cadmium tin arsenide (CdSnAs2) (space group R3m, rhombohedral) by GGA-PBEsol -> formation energy -0.03 eV atom⁻¹ [experiment: CdSnAs2 (I-42d): formation enthalpy = -60.7 kJ/mol, or -0.157 eV/atom]
VMnO3 (vanadium manganese oxide) (space group R32, rhombohedral) by GGA-PBEsol -> ρ 5.051 g/cm³, average nearest-neighbor distance ⟨dNN⟩ 1.969 Å, unit-cell edge length a 5.077 Å, unit-cell parameter c 13.60 Å, ⟨dNN⟩ (Mn site, 6-fold coordination) 2.072 Å
IrCoNiSi6 (iridium cobalt nickel silicide) (space group I4mm, tetragonal), at a pressure of 6 GPa by revTPSS -> near-Fermi-level density of states (DOS, window half-width ≈ 0.2 eV) 0.282 states/eV per atom
zinc-blende AlP (space group F-43m) by PBEsol+D3 -> isotropic shear modulus μ (Hill approximation) 45.11 GPa, Hill-averaged Young's modulus 115.5 GPa, c11 127.4 GPa, c12 67.45 GPa, c44 59.37 GPa
Co7Pd3 (space group P3m1) by MEAM (force field) -> V/N 12.3 A^3/atom
AuGaTe2 (gold gallium telluride) (space group P-6m2, hexagonal) by LDA -> V/N 30.6 A^3/atom
WMoS2Te2, freestanding sheet, ε_biax = +3% in plane by vdW-DF-cx -> electron band mass 0.39 m₀
Ta-Nb-Al compound TaNbAl6 (space group C2/m, monoclinic) by CHGNet 0.3.0 (machine-learned potential) -> V/N 16.0 A^3/atom